DFT results

With r2SCAN+rVV10, we obtain for a surface Ti atom (bonded to 5 N, and to W of the adsorbate; level with the adsorbate-free surface's top heavy atom) beside the adsorbed product of the step W(CO)6 → W(CO)5* + CO* on clean TiN(100) slab (coverage 0.86 × 10¹⁴ cm⁻²) (remark: the program warned about the relaxation's electronic state; the product may have lower forms) a shortest Ti–N bond length of 2.10 Å, a d_max(Ti–N) of 2.13 Å and a surface–adsorbate Ti–W bond length of 3.21 Å.